{"compound": "monoclinic Y6Sb3AsSe2", "space_group": "C2/m", "method": "r2SCAN+rVV10", "zz component of the As electric-field-gradient tensor in its principal axis system [×10²¹ V/m²]": -1.97, "EFG asymmetry parameter η at the As site": 0.02, "magnitude of e²qQ/h at the As site [MHz]": 14.8, "highest ν_NQR(As) [MHz]": 7.41, "zz component of the Se electric-field-gradient tensor in its principal axis system [×10²¹ V/m²]": -2.66, "EFG asymmetry parameter η at the Se site": 0.01}
{"compound": "monoclinic Y8Zn2Ga", "space_group": "C2/m", "method": "r²SCAN", "zz component of the Zn electric-field-gradient tensor in its principal axis system [×10²¹ V/m²]": -4.18, "EFG asymmetry parameter η at the Zn site": 0.54, "magnitude of e²qQ/h at the Zn site [MHz]": 12.3, "highest ν_NQR(Zn) [MHz]": 3.52, "zz component of the Ga electric-field-gradient tensor in its principal axis system [×10²¹ V/m²]": 2.48, "EFG asymmetry parameter η at the Ga site": 0.22}
{"compound": "tetragonal La4NiB14", "space_group": "P4/mnc", "method": "r²SCAN", "zz component of the La electric-field-gradient tensor in its principal axis system [×10²¹ V/m²]": -7.12, "EFG asymmetry parameter η at the La site": 0.68, "magnitude of e²qQ/h at the La site [MHz]": 35.5, "highest ν_NQR(La) [MHz]": 7.23, "zz component of the Ni electric-field-gradient tensor in its principal axis system [×10²¹ V/m²]": 3.58, "EFG asymmetry parameter η at the Ni site": 0.00}
{"compound": "LaGaSn2", "space_group": "P4/mmm", "method": "r²SCAN", "zz component of the La electric-field-gradient tensor in its principal axis system [×10²¹ V/m²]": 1.78, "EFG asymmetry parameter η at the La site": 0.00, "magnitude of e²qQ/h at the La site [MHz]": 8.87, "highest ν_NQR(La) [MHz]": 1.90, "zz component of the Ga electric-field-gradient tensor in its principal axis system [×10²¹ V/m²]": 6.18, "EFG asymmetry parameter η at the Ga site": 0.00}
{"compound": "Sr4MgFe3O12", "space_group": "Im-3m", "method": "r2SCAN+U", "zz component of the Sr electric-field-gradient tensor in its principal axis system [×10²¹ V/m²]": 0.09, "EFG asymmetry parameter η at the Sr site": 0.00, "magnitude of e²qQ/h at the Sr site [MHz]": 0.684, "highest ν_NQR(Sr) [MHz]": 0.114, "zz component of the Mg electric-field-gradient tensor in its principal axis system [×10²¹ V/m²]": 0.00, "zz component of the Fe electric-field-gradient tensor in its principal axis system [×10²¹ V/m²]": -6.76}
{"compound": "Zr4CoAg", "space_group": "P4/mcc", "method": "r²SCAN", "zz component of the Zr electric-field-gradient tensor in its principal axis system [×10²¹ V/m²]": 7.12, "EFG asymmetry parameter η at the Zr site": 0.60, "magnitude of e²qQ/h at the Zr site [MHz]": 30.3, "highest ν_NQR(Zr) [MHz]": 8.57, "zz component of the Co electric-field-gradient tensor in its principal axis system [×10²¹ V/m²]": -0.41, "EFG asymmetry parameter η at the Co site": 0.00}
{"compound": "rhombohedral BaCaNiZn", "space_group": "R3m", "method": "r2SCAN+rVV10", "zz component of the Zn electric-field-gradient tensor in its principal axis system [×10²¹ V/m²]": 6.75, "EFG asymmetry parameter η at the Zn site": 0.00, "magnitude of e²qQ/h at the Zn site [MHz]": 19.9, "highest ν_NQR(Zn) [MHz]": 5.98}
{"compound": "monoclinic Bi2IrSe4Cl", "space_group": "C2/m", "method": "r2SCAN+rVV10", "zz component of the Bi electric-field-gradient tensor in its principal axis system [×10²¹ V/m²]": -37.8, "EFG asymmetry parameter η at the Bi site": 0.81, "magnitude of e²qQ/h at the Bi site [MHz]": 385, "highest ν_NQR(Bi) [MHz]": 60.7, "zz component of the Cl electric-field-gradient tensor in its principal axis system [×10²¹ V/m²]": -7.50, "EFG asymmetry parameter η at the Cl site": 0.65}